{"compound": "clean Ru(0001) vs. SiOCH modelled as methylated a-SiO₂ with 2.8 Si-CH₃/nm² and 1.4 OH/nm²", "system": "initial uptake of RuO4 after the inhibitor 1,2,4-triazole (100 Pa; a layer with a one-molecule gap in each cell wherever it stays), precursor at 10 Pa", "method": "transition-state theory on rev-vdW-DF2//r2SCAN+rVV10 (no better than guessing on published processes)", "remark": "this method missed its lab check on sticking probabilities; first steps on ideal surfaces, not a film's selectivity; one patch of a glass that a learned potential made; the slab may have a lower form; this approach missed its lab check on selectivity; uptake on Ru(0001) may be too high; uptake on SiOCH may be too low", "log10(R_Ru(0001)/R_SiOCH) for uptake at 150 °C": 13.8, "log10(R_Ru(0001)/R_SiOCH) for uptake at 250 °C": 11.9, "log10(R_Ru(0001)/R_SiOCH) for uptake at 350 °C": 10.6}